At the r2SCAN ΔSCF on r2SCAN+rVV10 geometries level, a C atom (in C5MoO5; bonded to O and Mo; one of 2 alike) of the adsorbed product of the step Mo(CO)6 → Mo(CO)5* + CO* on adsorbate-free Mo (110) facet (surface coverage 0.89 nm⁻²) (remark: its lab check passed, but had no case like this; the product may have lower forms) shows a binding energy of the C 1s photoemission line (zero at the Fermi level, calibrated using one measured line) of 285.77 eV.
According to r2SCAN+rVV10, the reaction SiMe3Cl → SiMe3* + Cl* (dissociative adsorption) on uncovered Si(100)-p(2×2) with buckled surface dimers (1.18 nm² supercell) has a new Si-Si bond length in the product of 2.37 Å and an interatomic distance of the newly created Cl-Si bond in the reaction product of 2.09 Å.
According to harmonic transition-state theory on rev-vdW-DF2, the dissociation of SiCl<sub>3</sub>N(C(CH<sub>3</sub>)(NCH(CH<sub>3</sub>)<sub>2</sub>))(CH(CH<sub>3</sub>)<sub>2</sub>)* into SiCl<sub>2</sub>N(C(CH<sub>3</sub>)(NCH(CH<sub>3</sub>)<sub>2</sub>))(CH(CH<sub>3</sub>)<sub>2</sub>)* and Cl* on the Si-terminated CoSi<sub>2</sub>(111) surface (remark: this method missed its lab check on barriers) has a log10 of the backward rate constant in site⁻¹ s⁻¹ at 300 °C and unit coverages of -9.1 and a log10 of the probability of reaction per surface impingement from the gas at 300 °C of -12.6.
At the r2SCAN on HSE06 geometries level, silicon on the carbon site complexed with a carbon vacancy defect in 4H-carborundum (4H polytype, charge -1, spin 1/2, on the quasi-cubic site of C and the quasi-cubic site of C, about C1 symmetry, nucleus: Si with 3 C at 1.90 to 1.97 Å, with the most spin) shows a spin density integrated over the atom's Voronoi cell of 0.255 electrons.